Simulation summary

- KHC3O2 (#14): r2SCAN with spin–orbit coupling (remark: The holes are so heavy that they may hop rather than move in bands, which the calculation assumes) undoped conductivity over relaxation time (900 K) 1.8e-05 ×10¹⁸ per Ω m s
- BaF2(111) grown on BaCu2Se2(101): r2SCAN+rVV10 with HSE06 band edges valence offset (film less substrate) -5.59 eV, conduction offset (film less substrate) 1.56 eV
- Ba2 Ga1 Ir2 Mg1 (#72): r2SCAN meta-GGA field gradient Vzz (Ir) -6.29 ×10²¹ V/m², field gradient's asymmetry (Ir) 0.87, quadrupole coupling size (Ir) 124 MHz, highest NQR line (Ir) 69.5 MHz
- Sc4Pd2PtAu (R-3m): r2SCAN meta-GGA field gradient Vzz (Au) -0.59 ×10²¹ V/m², field gradient's asymmetry (Au) 0.00, quadrupole coupling size (Au) 7.74 MHz, highest NQR line (Au) 3.87 MHz
- Hg1 K1 Li1 S2 (#119): r2SCAN meta-GGA field gradient Vzz (Hg) 2.76 ×10²¹ V/m², field gradient's asymmetry (Hg) 0.00, quadrupole coupling size (Hg) 25.8 MHz, highest NQR line (Hg) 12.9 MHz
- Cl5 Ga1 Mn1 (#15): r2SCAN with spin–orbit coupling orbital moments (spins along b, Mn) 0.005 μB, orbital moments (spins along [1 0 0.46], Mn) 0.005 μB
- K3 Np1 Pu3 Te8 (#166): r2SCAN+rVV10 mean Bader charge (K) 0.80 e, mean Bader charge (Np) 1.73 e, mean Bader charge (Pu) 1.62 e, mean Bader charge (Te) -1.12 e
- Li8N2Te (I41md), O on N's site, in the growth that favours it most: r2SCAN with HSE06 band edges formation energy with Fermi level in mid gap 0.70 eV
- Al2 Ho3 (#136): r2SCAN meta-GGA field gradient Vzz (Al) 1.38 ×10²¹ V/m², field gradient's asymmetry (Al) 0.63, quadrupole coupling size (Al) 4.89 MHz, highest NQR line (Al) 1.38 MHz
- Cr3 K1 Se3 (#176): r2SCAN meta-GGA mean field temperature 933 K
- Cu1 Nb1 O3 (#12), Ni-for-Nb substitution (NiNb), Wyck. 4h, x/a = 0, y/b = 0.2, z/c = 0.5, allowed chemical potentials that minimize the defect's E_f: r2SCAN with HSE06 band edges formation energy with Fermi level at valence band top (charge -3) 4.47 eV
- Al4 Au1 La2 Pt3 (#115): r2SCAN meta-GGA quadrupole coupling size (Au) 25.6 MHz, highest NQR line (Au) 12.8 MHz
- Co6 Fe1 Ti5 (#71): r2SCAN with spin–orbit coupling magnetic anisotropy constant 0.0017 MJ/m³
- Ag3 Ge5 P6 (#217), 300 K: r2SCAN meta-GGA lattice thermal conductivity 0.72 W/(m K), lattice thermal conductivity in 100 nm grains 0.69 W/(m K), lattice thermal diffusivity 0.38 mm²/s; vs expt.: thermal conductivity 1.2 W/(m K) (300 K, approximate, described as mainly lattice part)
- Fe1 Na3 O3 (#14): r2SCAN with spin–orbit coupling orbital moments (spins along b, Fe) 0.016 μB, orbital moments (spins along [301], Fe) 0.016 μB
- rutile GeO2 (P42/mnm), Mn on Ge's site, in the growth that favours it most: r2SCAN with HSE06 band edges formation energy with Fermi level in mid gap 0.05 eV